When Ge₂Si₂TaTi (F222, orthorhombic) (ε = -2.25% along [100], all other strain components zero) is calculated with r²SCAN, the average nearest-neighbor distance is 2.558 Å, the minimum distance from Si to its nearest neighbors is 2.537 Å and the longest Si–neighbour distance in the first coordination sphere is 3.313 Å.
When Pt₂Te₆W (C2/m, monoclinic) is calculated with SevenNet-l3i5 (machine-learned potential), the formation enthalpy is -0.2 eV atom⁻¹.